Calculated properties

Task: estimate the SevenNet-l3i5 (machine-learned potential) result for TiGa2Al in I-4m2.
Answer: polycrystalline shear modulus in the Voigt-Reuss-Hill approximation 36.38 GPa, E_Hill 98.26 GPa, C11 153.4 GPa, C12 117.3 GPa, C13 72.25 GPa and C33 160.3 GPa

Q: What does DFT-PBEsol give for MgGa2SnN4 in Pmm2?
A: The polycrystalline shear modulus in the Voigt-Reuss-Hill approximation is 75.29 GPa, the E_Hill is 193.6 GPa, the Poisson's ratio (Hill) is 0.285, the polycrystalline longitudinal sound velocity is 6.719 km/s and the v_t (polycrystal) is 3.682 km/s.

Task: estimate the PET-OMat-S (machine-learned potential) result for In3Ga2Sb3Te3 in Pmm2.
Answer: polycrystalline shear modulus in the Voigt-Reuss-Hill approximation 13.36 GPa, E_Hill 33.59 GPa, highest zone-center phonon frequency of the computed cell 201.5 cm-1, ΔE_mix vs. Pmm2 Ga5Sb3Te3 and Pmm2 In5Sb3Te3 3.054 meV/atom, Poisson's ratio (Hill) 0.257 and polycrystalline longitudinal sound velocity 2.798 km/s

Task: estimate the DFT-PBEsol result for AlAuCu6 in #187.
Answer: polycrystalline shear modulus in the Voigt-Reuss-Hill approximation 49.19 GPa, E_Hill 133.9 GPa, C11 234.4 GPa, C12 142.5 GPa, C13 105.3 GPa and C33 274.0 GPa

Task: estimate the PET-OMat-S (machine-learned potential) result for Zr5HfN2 in #5.
Answer: polycrystalline shear modulus in the Voigt-Reuss-Hill approximation 67.46 GPa, E_Hill 173.9 GPa, highest zone-center phonon frequency of the computed cell 503.4 cm-1, ΔE_mix vs. P6322 Hf3N and P6322 Zr3N -1.007 meV/atom, Poisson's ratio (Hill) 0.289 and polycrystalline longitudinal sound velocity 5.471 km/s

Task: estimate the MACE-MPA-0 (machine-learned potential) result for LaK2RbCl6 in #146.
Answer: polycrystalline shear modulus in the Voigt-Reuss-Hill approximation 4.05 GPa, E_Hill 10.91 GPa, C11 20.80 GPa, C12 12.83 GPa, C13 9.08 GPa and C33 11.99 GPa

Task: estimate the DFT-PBEsol result for LiNaSe in #129.
Answer: polycrystalline shear modulus in the Voigt-Reuss-Hill approximation 20.57 GPa, E_Hill 50.74 GPa, C11 66.66 GPa, C12 7.21 GPa and C13 20.49 GPa

Task: estimate the PET-MAD-S 1.6 (machine-learned potential) result for Al2ZnAgLa in #44.
Answer: polycrystalline shear modulus in the Voigt-Reuss-Hill approximation 36.63 GPa, E_Hill 94.99 GPa, Poisson's ratio (Hill) 0.297, polycrystalline longitudinal sound velocity 4.605 km/s, v_t (polycrystal) 2.476 km/s and elastic Debye temperature θ_D 301.4 K

Q: What does rVV10 give for HgSrAsI in #166?
A: The polycrystalline shear modulus in the Voigt-Reuss-Hill approximation is 10.62 GPa, the E_Hill is 28.06 GPa, the C11 is 54.59 GPa, the C12 is 22.33 GPa, the C13 is 14.36 GPa and the C33 is 33.15 GPa.

Task: estimate the PET-OMAD-S (machine-learned potential) result for Ti2NbCN2 in Imm2.
Answer: polycrystalline shear modulus in the Voigt-Reuss-Hill approximation 162.5 GPa, E_Hill 403.1 GPa, Poisson's ratio (Hill) 0.240, polycrystalline longitudinal sound velocity 8.638 km/s, v_t (polycrystal) 5.050 km/s and elastic Debye temperature θ_D 775.7 K

Q: What does DFT-PBEsol give for TlRb2NO4 in #44?
A: The polycrystalline shear modulus in the Voigt-Reuss-Hill approximation is 15.14 GPa, the E_Hill is 39.15 GPa, the Poisson's ratio (Hill) is 0.293, the polycrystalline longitudinal sound velocity is 3.083 km/s and the v_t (polycrystal) is 1.669 km/s.

Task: estimate the PET-OMat-S (machine-learned potential) result for CuPd7 in #225.
Answer: polycrystalline shear modulus in the Voigt-Reuss-Hill approximation 38.59 GPa, E_Hill 106.6 GPa, C11 174.1 GPa, C12 137.4 GPa, C44 63.21 GPa and Poisson's ratio (Hill) 0.381

Q: What does GFN1-xTB (tight binding) give for Ga4BP5 in I-4m2?
A: The polycrystalline shear modulus in the Voigt-Reuss-Hill approximation is 42.41 GPa, the E_Hill is 108.3 GPa, the C11 is 142.1 GPa, the C12 is 38.24 GPa, the C13 is 59.13 GPa and the C33 is 132.0 GPa.

Task: estimate the PET-OMAD-S (machine-learned potential) result for Sr3BiO in Pm-3m.
Answer: polycrystalline shear modulus in the Voigt-Reuss-Hill approximation 21.17 GPa, E_Hill 53.57 GPa, C11 57.32 GPa, C12 28.38 GPa, C44 27.32 GPa and Poisson's ratio (Hill) 0.265

Task: estimate the PET-MAD-S 1.6 (machine-learned potential) result for Zn3HgCd3Te7 in #160.
Answer: polycrystalline shear modulus in the Voigt-Reuss-Hill approximation 16.79 GPa, E_Hill 44.38 GPa, C11 66.34 GPa, C12 28.75 GPa, C13 26.29 GPa and C33 77.84 GPa

Q: What does PET-OMAD-S (machine-learned potential) give for zirconium monosilicide (ZrSi) in #225?
A: The polycrystalline shear modulus in the Voigt-Reuss-Hill approximation is 41.15 GPa, the E_Hill is 110.5 GPa, the C11 is 300.3 GPa, the C12 is 26.17 GPa, the C44 is 12.66 GPa and the Poisson's ratio (Hill) is 0.343.